Computed values

According to HSE06, a neutral Ga-on-Se antisite defect (next to 1 Ga and 3 In) in In3Ga3Se8 (R-3m, no. 166) (28-site supercell, all Δμ = 0 relative to the elemental phases) (remark: doubtful: it includes the strain energy of another functional's geometry) has a defect formation enthalpy ΔH_f of 1.44 eV.
According to HISS, a neutral Se vacancy defect (site 1 of 2) in a sheet of Zr3Se4Te2 (27-atom supercell) has a theoretical largest gap near E_F of 0.857 eV.
According to optB86b-vdW, Pd2SnP (100) (Pnma, no. 62) (thickness t = 13.8 Å) has a theoretical band gap E_g of 0.00 eV.
At the HISS level, the (0001) surface of La2Pd6P (R-3m) (22.6 Å film) shows a density of states within about 0.2 eV of the Fermi energy of 0.283 states/eV per atom.
According to r2SCAN, the (110) surface of WMoGe4 (P4/mmm) (7.0 Å film) has a surface energy of 1.81 J/m2.
At the TM level, a neutral Pt vacancy defect (site 1 of 4) in Nb2Pt9Au (P4/mmm, no. 123) (24-atom supercell) shows a density of states within about 0.4 eV of the Fermi energy of 0.536 states/eV per atom.
According to HSE06+D3, Sb3AsSe6 (P2_1/m, no. 11) has a lattice parameter a of 11.84 angstrom, a length of lattice vector b of 3.898 angstrom, a c of 12.51 angstrom, a theoretical density of 5.480 g/cm3, an average nearest-neighbour interatomic distance of 2.591 angstrom and an angle between the a and c axes of the conventional cell of 106.5 °.
According to mBEEF, the (001) surface of Ba2SnBi2 (Immm) (5.1 Å film) has a theoretical band gap E_g of 0.00 eV.
At the r²SCAN+D3(BJ) level, a neutral Mo vacancy defect (site 2 of 2) in Mo2V2S7Se (P3m1, no. 156) (36-site supercell, all Δμ = 0 relative to the elemental phases) shows a defect formation enthalpy ΔH_f of 6.61 eV.
According to r²SCAN+SOC, TaNbN2 (10-10) (P-62m, no. 189) (thickness t = 10.3 Å) has a density of states within about 0.2 eV of the Fermi energy of 0.400 states/eV per atom.
At the PET-MAD-S 1.6 (machine-learned potential) level, InGaAl6As6BiSb (Cm, no. 8) shows an atomic volume of 25.4 Å³ per atom.
At the HSE06 level, La4SSe5 (100) (Immm, no. 71) (thickness t = 8.6 Å) shows a theoretical lowest direct bandgap of 2.419 eV.